Computed values

When zirconium-site palladium in ordered Hf0.5Zr0.5O2 (Cmmm) is calculated with DD-RSH-CAM (remark: less sure for a partly filled d or f shell), the transition level ε(−3/−2) measured from the VBM is 4.96 eV, the transition level ε(−3/−2) measured down from the CBM is 1.56 eV, the transition level ε(−4/−3) measured from the VBM is 5.86 eV and the transition level ε(−4/−3) measured down from the CBM is 0.66 eV.
We ran DD-RSH-CAM + a hydrogenic model with r²SCAN's band mass on zinc-site erbium in ordered Mg0.5Zn0.5O (Pmc21) (an ordered alloy) (remark: the host's gap may be too wide; this method missed its lab check; 4f levels left out) and found that its transition level ε(0/+1) measured from the VBM is 5.65 eV and its transition level ε(0/+1) measured down from the CBM is 0.08 eV.
We ran hybrid DFT (HSE06) on an interstitial hydrogen atom in BiSbTe3 (P2/m) (an ordered alloy) (remark: an unsure finite-size correction; a charge may not be stable; a lower state may be missing; spin-orbit coupling matters here, and is left out; this method missed its lab check) and found that its transition level ε(−1/+1) measured from the VBM is 0.52 eV and its transition level ε(−1/+1) measured down from the CBM is 0.11 eV.
When carbon-site chlorine complexed with silicon-site vanadium in 4H-SiC (P63mc) (on the hexagonal site of C and the hexagonal site of Si, net spin 2 μB at charge 0 and 3 μB at charge -1, in a metastable form at charge 0) is calculated with hybrid DFT (HSE06) (remark: the spin is unsure; depends on the cell's size), the transition level ε(−1/0) measured from the VBM is 2.79 eV and the transition level ε(−1/0) measured down from the CBM is 0.36 eV.
We ran r²SCAN with HSE06 band edges on interstitial Pt in PbZrO3 (Pbam) (remark: a lower state may be missing; spin-orbit coupling matters here, and is left out; less sure for a partly filled d or f shell; the host's gap is unsure) and found that its transition level ε(0/+2) measured from the VBM is 1.93 eV, its transition level ε(0/+2) measured down from the CBM is 1.93 eV, its transition level ε(−2/0) measured from the VBM is 3.19 eV, its transition level ε(−2/0) measured down from the CBM is 0.67 eV, its transition level ε(−4/−2) measured from the VBM is 3.47 eV and its transition level ε(−4/−2) measured down from the CBM is 0.38 eV.
When barium-site palladium in rhombohedral TiBaO3 (R3m) is calculated with DD-RSH-CAM (remark: less sure for a partly filled d or f shell), the transition level ε(−2/−1) measured from the VBM is 4.35 eV and the transition level ε(−2/−1) measured down from the CBM is 0.85 eV.
We ran DFT (r2SCAN) on Ba on Hf's site next to interstitial H in monoclinic HfO2 (P21/c) (in its lowest form at each charge) (remark: not checked against measurements) and found that its transition level ε(−3/−1) measured from the VBM is 3.53 eV, its linear pressure coefficient of ε(-1/-3) − E_VBM is 14 meV/GPa and its linear pressure coefficient of E_CBM − ε(-1/-3) is -9 meV/GPa.
When P on O's site in rutile SnO2 (P42/mnm) (net spin 0 μB at charge +7 and 1 μB at charge +6, in a metastable form at charge +6) is calculated with DFT (r2SCAN) (remark: it has rearranged away from the named sites; one charge is never the lowest (negative U); an unsure charge correction; this method missed its lab check), the transition level ε(+6/+7) measured from the VBM is 0.37 eV and the transition level ε(+6/+7) measured down from the CBM is 1.41 eV.